CoMnV4O12 (C2) / Boltzmann equation in the hybrid HSE06 (remark: without scattering by spins) / maximum-to-minimum directional phonon thermal conductivity ratio at 300 K from HSE06 1.94 / phonon thermal conductivity κ$_{ph}$ at 300 K in the direction of poorest heat conduction, calculated with HSE06 1.84 W/m-K / mean phonon thermal conductivity at 300 K from Boltzmann transport with the HSE06 hybrid functional 2.45 W/m-K
Li$_{2}$MnVP$_{2}$O$_{8}$F$_{2}$ (P$\bar{1}$) / Boltzmann equation in the hybrid HSE06 (remark: without scattering by spins) / maximum-to-minimum directional phonon thermal conductivity ratio at 300 K from HSE06 1.88 / phonon thermal conductivity κ$_{ph}$ at 300 K in the direction of poorest heat conduction, calculated with HSE06 1.90 W/m-K / mean phonon thermal conductivity at 300 K from Boltzmann transport with the HSE06 hybrid functional 2.65 W/m-K
Pr2CuFeO6 (P21/c) / Boltzmann equation in the hybrid HSE06 (remark: without scattering by spins) / maximum-to-minimum directional phonon thermal conductivity ratio at 300 K from HSE06 1.33 / phonon thermal conductivity κ$_{ph}$ at 300 K in the direction of poorest heat conduction, calculated with HSE06 4.62 W/m-K / mean phonon thermal conductivity at 300 K from Boltzmann transport with the HSE06 hybrid functional 5.60 W/m-K
ilmenite-type TiMnO$_{3}$ / Boltzmann equation in the hybrid HSE06 (remark: without scattering by spins) / maximum-to-minimum directional phonon thermal conductivity ratio at 300 K from HSE06 1.18 / phonon thermal conductivity κ$_{ph}$ at 300 K in the direction of poorest heat conduction, calculated with HSE06 6.32 W/m-K / mean phonon thermal conductivity at 300 K from Boltzmann transport with the HSE06 hybrid functional 7.06 W/m-K
Eu$_{2}$SiO$_{4}$ (P2$_{1}$/c) / Boltzmann equation in the hybrid HSE06 (remark: without scattering by spins) / maximum-to-minimum directional phonon thermal conductivity ratio at 300 K from HSE06 1.5 / phonon thermal conductivity κ$_{ph}$ at 300 K in the direction of poorest heat conduction, calculated with HSE06 1.19 W/m-K / mean phonon thermal conductivity at 300 K from Boltzmann transport with the HSE06 hybrid functional 1.44 W/m-K
8H-BaMnO3 (P63/mmc) / Boltzmann equation in the hybrid HSE06 (remark: without scattering by spins) / maximum-to-minimum directional phonon thermal conductivity ratio at 300 K from HSE06 1.31 / phonon thermal conductivity κ$_{ph}$ at 300 K in the direction of poorest heat conduction, calculated with HSE06 3.36 W/m-K / mean phonon thermal conductivity at 300 K from Boltzmann transport with the HSE06 hybrid functional 3.70 W/m-K
Sc$_{2}$Sr$_{2}$Ge$_{2}$O (I4/mmm) / Boltzmann equation in the hybrid HSE06 (remark: without scattering by electrons; metallic, and in good metals electrons carry most of the heat; the lattice part leaves out scattering by electrons, so may be too high) / maximum-to-minimum directional phonon thermal conductivity ratio at 300 K from HSE06 3.33 / phonon thermal conductivity κ$_{ph}$ at 300 K in the direction of poorest heat conduction, calculated with HSE06 2.58 W/m-K / mean phonon thermal conductivity at 300 K from Boltzmann transport with the HSE06 hybrid functional 6.61 W/m-K
RuMgLaSrO6 (Pc) / Boltzmann equation in the hybrid HSE06 (remark: without scattering by spins) / maximum-to-minimum directional phonon thermal conductivity ratio at 300 K from HSE06 1.16 / phonon thermal conductivity κ$_{ph}$ at 300 K in the direction of poorest heat conduction, calculated with HSE06 3.15 W/m-K / mean phonon thermal conductivity at 300 K from Boltzmann transport with the HSE06 hybrid functional 3.47 W/m-K
La3InTe2 (Immm) / Boltzmann equation in the hybrid HSE06 (remark: without scattering by electrons; metallic, and in good metals electrons carry most of the heat; the lattice part leaves out scattering by electrons, so may be too high) / maximum-to-minimum directional phonon thermal conductivity ratio at 300 K from HSE06 1.66 / phonon thermal conductivity κ$_{ph}$ at 300 K in the direction of poorest heat conduction, calculated with HSE06 11.61 W/m-K / mean phonon thermal conductivity at 300 K from Boltzmann transport with the HSE06 hybrid functional 14.21 W/m-K